Computed values

ScCuOSe (P4/nmm); PBEsol; shear modulus (VRH average): 40.33 GPa; E_VRH: 106.9 GPa; elastic tensor component C11: 199.4 GPa; elastic tensor component C12: 70.93 GPa; elastic tensor component C13: 62.33 GPa